Simulation summary

Crystal, Symmetry, Case, Functional, Remark, Result
C10H10F6IN2P, No. 12, "(100)-plane biaxial strain: -1.5%, cell clamped out of plane", r²SCAN+D3(BJ), doubtful, directional harmonic mean hole mass ⟨1/m_h*⟩⁻¹ 1.609 mₑ
Sc4AsTeSe3, No. 2, "P-1-type order, 44% pairs of dissimilar atoms", HSE06, doubtful: it includes the strain energy of another functional's geometry, energy relative to the ordered Cm structure -8.026 meV/atom
LaNi4Ge, Cmmm, -, MACE-MPA-0 (machine-learned potential), -, "Hill-averaged shear modulus G_H 53.51 GPa; polycrystalline Young's modulus (Hill) 141.5 GPa; Voigt-Reuss-Hill Poisson ratio ν_VRH 0.322; isotropic aggregate V_P 4.950 km/s; speed of sound (shear waves, polycrystal) 2.537 km/s; Debye characteristic temperature from elastic data 344.2 K"
Hg3BeSTe3, No. 38, -, PET-OMat-S (machine-learned potential), -, lowest optical phonon frequency at Γ (imaginary shown as negative) 18.40 1/cm